Computed values

r2SCAN+rVV10 predicts that the (11-20) surface of Ba2CdZnO2S2 (space group P3m1) (4.1 Å film) has a computed Eg of 2.86 eV.

r2SCAN+rVV10 predicts that Se substituting for Al in delafossite CuAlO2 (space group R-3m) (1 in 7) has a substitutional energy of 10.54 eV.

GGA-PBEsol predicts that Sb at the Sn position (site 1 of 2) in Sn5La8P (space group I-4) (substitution level 1/10) has a density of states N(E) averaged over approximately EF ± 0.4 eV of 0.750 states/eV per atom.

GGA-PBEsol predicts that a neutral vacant Ag site (site 2 of 3) in AlAg5 (space group Cmmm) (silver-rich, 36 atoms/cell) has an energy of formation of 0.93 eV.

B3PW91 predicts that a neutral vacant O site (site 5 of 5) in K2N2O5 (space group P1) (supercell size: 54 atoms) has a computed energy separation between the highest filled and lowest empty states of 2.551 eV, a total magnetic moment per cell of 2 Bohr magnetons and a maximum spin magnetic moment on a single atom of 0.905 Bohr magnetons.

PET-OMat-S (machine-learned potential) gives the (100) surface of FeCoNi3 (space group I4mm) (7.4 Å film) a surface energy σ of 2.44 J/m2.

AM05 predicts that P at the O position (2-fold site) in Al5N3O3 (space group Pmm2) (substitution level 1/12) has a computed energy separation between the highest filled and lowest empty states of 0.764 eV.

GGA-PBEsol gives the (001) surface of Ba3Ca4 (space group I4/mmm) (15.5 Å film) an electron work function of 2.32 eV.

GGA-PBEsol predicts that Sc2ZnAl3 (space group P63/mmc) has an E_f of -0.47 eV atom⁻¹.

LAK gives GeTiO4 (space group Pmmm) a computed Eg of 2.17 eV.

r2SCAN meta-GGA gives ordered Sn0.5Si0.25Ge0.25N (space group Cm) an atomic volume of 13.3 Å³/atom.

PBEsol+DMFT gives V3GeO8 (space group Immm) a largest long-lived d-shell local moment in the paramagnetic state of 1.012 Bohr magnetons and a largest unscreened (instantaneous) d-shell local moment of 1.540 Bohr magnetons.

r2SCAN meta-GGA predicts that F substituting for O in KLaTa2O6 (space group Fm-3m) (16.7% F) has a density of states N(E) averaged over approximately EF ± 0.4 eV of 0.331 states/eV per atom.

r2SCAN meta-GGA gives Ir3Sc3Ge2Si (space group P31m) a density of states N(E) averaged over approximately EF ± 0.4 eV of 0.298 states/eV per atom.

OFR2 predicts that the neutral H interstitial in MoTa8 (space group I4/mmm) (27-atom simulation cell, with respect to the elemental phases) (remark: doubtful: it includes the strain energy of another functional's geometry) has an energy of formation of -0.51 eV.

optPBE-vdW gives Ni at the vanadium position (site 2 of 2) in AuV4C2S (space group P-6m2) (substitution level 1/16) a density of states N(E) averaged over approximately EF ± 0.4 eV of 0.701 states/eV per atom.

r2SCAN meta-GGA gives Al4Ag3CuCo2 (space group Amm2) a total magnetic moment per atom of 0.38 μ_B/atom.

r2SCAN meta-GGA gives a neutral Pt-on-Ti antisite defect (10-fold site) in NiPtTi2Si2 (space group R3m) (supercell size: 24 atoms) an average outward movement of the atoms coordinating the defect site of 0.016 angstrom and a maximum change in position of a host atom of 0.151 angstrom.

SCAN gives a (110) slab of GeTe2 (space group I-42d) (12.4 Å thick film) (remark: doubtful: it includes the strain energy of another functional's geometry) a surface energy σ of 0.37 J/m2.

r2SCAN meta-GGA predicts that Al substituting for Mg (next to 4 Ir and 10 Mg) in Mg6Ir2Ag (space group P-3m1) (1 in 24) has a substitutional energy of -0.30 eV.

r2SCAN meta-GGA gives IrMnTiGe (space group F-43m) (remark: doubtful: it includes the strain energy of another functional's geometry) an E_f of -0.52 eV atom⁻¹.

r2SCAN meta-GGA predicts that ZrMoO4 (space group Cmmm) has a total magnetic moment per atom of 0.33 μ_B/atom.

HSE06 hybrid DFT predicts that the (100) surface of Sn2HgBi2 (space group P4/mbm) (12.9 Å film) (remark: doubtful: it includes the strain energy of another functional's geometry) has a surface energy σ of 0.21 J/m2.

r2SCAN meta-GGA predicts that Hf3AlP (space group Cmcm) has an atomic volume of 19.7 Å³/atom.

PBEsol+DMFT predicts that a (001) film of Ga5NiIr6 (around 13 Å thick, {110} surface in the parent cubic setting, substitutional In on the outermost Ga sites) has a largest long-lived d-shell local moment in the paramagnetic state of 0.326 Bohr magnetons, a largest unscreened (instantaneous) d-shell local moment of 1.083 Bohr magnetons and a QP mass enhancement of 1.243.

r2SCAN meta-GGA predicts that HfGe3O8 (space group P2/m) has a lattice constant a of 4.510 angstrom, a b lattice parameter of 2.964 angstrom and a lattice constant c of 9.075 angstrom.

WC gives NiHf3C (space group Cmcm) a density of states N(E) averaged over approximately EF ± 0.4 eV of 0.668 states/eV per atom.

HSE06 hybrid DFT gives the neutral C interstitial in Mo2N3 (space group Cm) (supercell size: 30 atoms) a computed energy separation between the highest filled and lowest empty states of 0.000 eV.

PBEsol+DMFT predicts that F at the C position in CV2 (space group P-3m1) (substitution level 1/9) has a largest long-lived d-shell local moment in the paramagnetic state of 0.221 Bohr magnetons and a largest unscreened (instantaneous) d-shell local moment of 1.851 Bohr magnetons.

HSE06 hybrid DFT predicts that the (010) surface of InAl2NAs2 (space group Cm) (5.6 Å film) (remark: doubtful: it includes the strain energy of another functional's geometry) has a surface energy σ of 0.67 J/m2.

PET-OMat-S (machine-learned potential) predicts that AlZnTi2 (space group P4/mmm) has an elastic stiffness c44 of 98.73 GPa, a polycrystalline Poisson's ratio ν (Hill average) of 0.287, a longitudinal wave velocity of the polycrystalline aggregate of 5.967 km s⁻¹, a shear sound speed (polycrystalline) of 3.262 km s⁻¹ and a Debye temperature ΘD from the average sound velocity of 431.2 K.

HSE06 hybrid DFT gives Sc at the Y position in AlCu6Y2 (space group P-3m1) (substitution level 1/6) a substitutional energy of 0.22 eV.